Computed values

LaAlO3 (amorphous), one Ne atom by transition-state theory on PBE0-D3(BJ) on r2SCAN+rVV10 geometries (remark: not checked against measurements; a learned potential made the glass; uncertain by an order of magnitude or more; a real film may be far more permeable; in some cells the top is approximate, as no saddle converged) => decadic logarithm of the gas permeability coefficient in mol/(m s Pa), low-concentration limit, 25 °C, median of 5 model cells -48.3, decadic logarithm of the gas permeability coefficient in mol/(m s Pa), low-concentration limit, 200 °C, median of 5 model cells -35.6, decadic logarithm of the gas permeability coefficient in mol/(m s Pa), low-concentration limit, 400 °C, median of 5 model cells -29.2
borosilicate glass with four B to 15 Si (modelled as Si30B8O72), one CO2 molecule by transition-state theory on r2SCAN+rVV10 (remark: not checked against measurements; the glass is a bond-switching model; uncertain by an order of magnitude or more; a real film may be far more permeable) => decadic logarithm of the gas permeability coefficient in mol/(m s Pa), low-concentration limit, 200 °C, median of 5 model cells -24.1, decadic logarithm of the gas permeability coefficient in mol/(m s Pa), low-concentration limit, 400 °C, median of 5 model cells -21.7, decadic logarithm of the gas permeability coefficient in mol/(m s Pa), low-concentration limit, 900 °C, median of 5 model cells -19.0
glassy SiO_x at x = 1.75 (Si40O70 structural model), one triplet O2 molecule, at one cell's bottleneck, in a ring of 7 Si and 7 O atoms, centred 1.9 Å from the nearest atom of the undisturbed glass, closest contact O to O 2.48 Å by transition-state theory on r2SCAN+rVV10 (remark: not checked against measurements; the glass is a bond-switching model; the search can miss sites where the gas takes an electron or reacts; uncertain by an order of magnitude or more; a real film may be far more permeable) => cell-specific log10 permeability (mol/(m s Pa), dilute gas, T = 200 °C) -24.9, cell-specific log10 permeability (mol/(m s Pa), dilute gas, T = 400 °C) -22.0, cell-specific log10 permeability (mol/(m s Pa), dilute gas, T = 900 °C) -19.0
amorphous ZnSnO3, one H2 molecule by transition-state theory on PBE0-D3(BJ) on r2SCAN+rVV10 geometries (remark: not checked against measurements; a learned potential made the glass; for the intact gas, which may also react with the glass; uncertain by an order of magnitude or more; a real film may be far more permeable; in some cells one of the path's saddles is unconfirmed, so the barrier may be too low, or a lower path may be missing, or the gas reacts beyond the saddle, or the energy may include a settling of the glass) => decadic logarithm of the gas permeability coefficient in mol/(m s Pa), low-concentration limit, 25 °C, median of 3 model cells -42.8, decadic logarithm of the gas permeability coefficient in mol/(m s Pa), low-concentration limit, 200 °C, median of 3 model cells -32.1, decadic logarithm of the gas permeability coefficient in mol/(m s Pa), low-concentration limit, 400 °C, median of 3 model cells -26.6
GeO2 (amorphous), one H2O molecule, bottleneck of one cell, d(center–nearest atom) = 2.01 Å in the unperturbed host, guest–host d_min = 1.93 Å for H···O by transition-state theory on r2SCAN+rVV10 (remark: not checked against measurements; a learned potential made the glass; may hold only below about 10^-1 Pa; one of the path's saddles is unconfirmed, so the barrier may be too low; a lower path may be missing; uncertain by an order of magnitude or more; a real film may be far more permeable) => cell-specific log10 permeability (mol/(m s Pa), dilute gas, T = 25 °C) -13.5
amorphous Sc2O3, one He atom by transition-state theory on r2SCAN+rVV10 (remark: not checked against measurements; a learned potential made the glass; uncertain by an order of magnitude or more; a real film may be far more permeable; in some cells a lower path may be missing) => decadic logarithm of the gas permeability coefficient in mol/(m s Pa), low-concentration limit, 25 °C, median of 5 model cells -43.0, decadic logarithm of the gas permeability coefficient in mol/(m s Pa), low-concentration limit, 200 °C, median of 5 model cells -32.1, decadic logarithm of the gas permeability coefficient in mol/(m s Pa), low-concentration limit, 400 °C, median of 5 model cells -26.6
organosilicate glass (SiCOH) with one methyl group to each Si (modelled as Si22C22O33H66), one Cl2 molecule by transition-state theory on r2SCAN+rVV10 (remark: not checked against measurements; the glass is a bond-switching model; for the intact gas, which may also react with the glass; uncertain by an order of magnitude or more; a real film may be far more permeable; in some cells what the saddle joins is unconfirmed, or the barrier is only a lower bound for its path, or a lower path may be missing, or one of the path's saddles is unconfirmed, so the barrier may be too low, or the top is approximate, as no saddle converged) => decadic logarithm of the gas permeability coefficient in mol/(m s Pa), low-concentration limit, 25 °C, median of 5 model cells -22.4, decadic logarithm of the gas permeability coefficient in mol/(m s Pa), low-concentration limit, 200 °C, median of 5 model cells -19.8, decadic logarithm of the gas permeability coefficient in mol/(m s Pa), low-concentration limit, 400 °C, median of 5 model cells -18.5
amorphous GeS2, one CH4 molecule, at one cell's bottleneck, centred 2.3 Å from the nearest atom of the undisturbed glass, closest contact H to S 2.63 Å by transition-state theory on r2SCAN+rVV10 (remark: not checked against measurements; a learned potential made the glass; the top is approximate, as no saddle converged; uncertain by an order of magnitude or more; a real film may be far more permeable) => cell-specific log10 permeability (mol/(m s Pa), dilute gas, T = 25 °C) -24.4, cell-specific log10 permeability (mol/(m s Pa), dilute gas, T = 200 °C) -20.8, cell-specific log10 permeability (mol/(m s Pa), dilute gas, T = 400 °C) -18.9
amorphous GeSe2, one H2O molecule, at one cell's bottleneck, centred 2.05 Å from the nearest atom of the undisturbed glass, closest contact H to Se 2.26 Å by transition-state theory on r2SCAN+rVV10 (remark: not checked against measurements; a learned potential made the glass; may hold only below about 10^3 Pa; a lower path may be missing; uncertain by an order of magnitude or more; a real film may be far more permeable) => cell-specific log10 permeability (mol/(m s Pa), dilute gas, T = 25 °C) -19.7
amorphous Hf2Si2O5N2, one H2 molecule, at one cell's bottleneck, in a ring of 3 Hf, 2 Si, 1 N and 4 O atoms, centred 1.57 Å from the nearest atom of the undisturbed glass, closest contact H to O 1.69 Å by transition-state theory on r2SCAN+rVV10 (remark: not checked against measurements; a learned potential made the glass; bonds of the glass change; uncertain by an order of magnitude or more; a real film may be far more permeable) => cell-specific log10 permeability (mol/(m s Pa), dilute gas, T = 25 °C) -44.0, cell-specific log10 permeability (mol/(m s Pa), dilute gas, T = 200 °C) -32.7, cell-specific log10 permeability (mol/(m s Pa), dilute gas, T = 400 °C) -27.0, cell-specific log10 permeability (mol/(m s Pa), dilute gas, T = 900 °C) -21.2
amorphous silicon nitride with excess silicon and 13 at.% incorporated H (SiN:H, simulated as Si52N56H16), one N2 molecule, at one cell's bottleneck, in a ring of 8 Si and 6 N atoms, centred 1.22 Å from the nearest atom of the undisturbed glass, closest contact N to H 2.03 Å by transition-state theory on r2SCAN+rVV10 (remark: not checked against measurements; the glass is a bond-switching model; for the intact gas, which may also react with the glass; uncertain by an order of magnitude or more; a real film may be far more permeable) => cell-specific log10 permeability (mol/(m s Pa), dilute gas, T = 25 °C) -69.5, cell-specific log10 permeability (mol/(m s Pa), dilute gas, T = 200 °C) -49.5, cell-specific log10 permeability (mol/(m s Pa), dilute gas, T = 400 °C) -39.4
Nb2O5 (amorphous), one H2O molecule by transition-state theory on rev-vdW-DF2 on r2SCAN+rVV10 geometries (remark: not checked against measurements; a learned potential made the glass; may hold only below about 10^-8 Pa; for the intact gas, which may also react with the glass; uncertain by an order of magnitude or more; a real film may be far more permeable; in some cells one of the path's saddles is unconfirmed, so the barrier may be too low, or a lower path may be missing, or what the saddle joins is unconfirmed, or the barrier is only a lower bound for its path, or the energy may include a settling of the glass) => decadic logarithm of the gas permeability coefficient in mol/(m s Pa), low-concentration limit, 25 °C, median of 5 model cells -20.9
borophosphosilicate glass (BPSG) with 3 B and 2 P atoms per 14 Si atoms (Si28B6P4O75 cell), one triplet O2 molecule, at one cell's bottleneck, in a ring of 5 Si, 3 B, 2 P and 10 O atoms, centred 2.05 Å from the nearest atom of the undisturbed glass, closest contact O to B 2.48 Å by transition-state theory on r2SCAN+rVV10 (remark: not checked against measurements; the glass is a bond-switching model; the search can miss sites where the gas takes an electron or reacts; uncertain by an order of magnitude or more; a real film may be far more permeable) => cell-specific log10 permeability (mol/(m s Pa), dilute gas, T = 25 °C) -27.6, cell-specific log10 permeability (mol/(m s Pa), dilute gas, T = 200 °C) -22.9, cell-specific log10 permeability (mol/(m s Pa), dilute gas, T = 400 °C) -20.4, cell-specific log10 permeability (mol/(m s Pa), dilute gas, T = 900 °C) -17.9
Ta2O5 (amorphous), one Kr atom by transition-state theory on PBE0-D3(BJ) on r2SCAN+rVV10 geometries (remark: not checked against measurements; a learned potential made the glass; uncertain by an order of magnitude or more; a real film may be far more permeable; in some cells one of the path's saddles is unconfirmed, so the barrier may be too low, or the energy may include a settling of the glass) => decadic logarithm of the gas permeability coefficient in mol/(m s Pa), low-concentration limit, 25 °C, median of 5 model cells -76.4, decadic logarithm of the gas permeability coefficient in mol/(m s Pa), low-concentration limit, 200 °C, median of 5 model cells -53.5, decadic logarithm of the gas permeability coefficient in mol/(m s Pa), low-concentration limit, 400 °C, median of 5 model cells -41.9
amorphous SnO2, one H2 molecule, at one cell's bottleneck, in a ring of 4 Sn and 4 O atoms, centred 1.82 Å from the nearest atom of the undisturbed glass, closest contact H to O 1.87 Å by transition-state theory on r2SCAN+rVV10 (remark: not checked against measurements; a learned potential made the glass; bonds of the glass change; for the intact gas, which may also react with the glass; uncertain by an order of magnitude or more; a real film may be far more permeable) => cell-specific log10 permeability (mol/(m s Pa), dilute gas, T = 25 °C) -49.3, cell-specific log10 permeability (mol/(m s Pa), dilute gas, T = 200 °C) -36.2, cell-specific log10 permeability (mol/(m s Pa), dilute gas, T = 400 °C) -29.6
low-density non-crystalline SiO2, one CO2 molecule, at the migration bottleneck of one glass model, centred 2.91 Å from the nearest atom before gas insertion, tightest contact 2.93 Å from guest O to host O by transition-state theory on r2SCAN+rVV10 (remark: not checked against measurements; the glass is a bond-switching model; may hold only below about 10^4 Pa; one of the path's saddles is unconfirmed, so the barrier may be too low; the top is approximate, as no saddle converged; uncertain by an order of magnitude or more; a real film may be far more permeable) => cell-specific log10 permeability (mol/(m s Pa), dilute gas, T = 25 °C) -9.7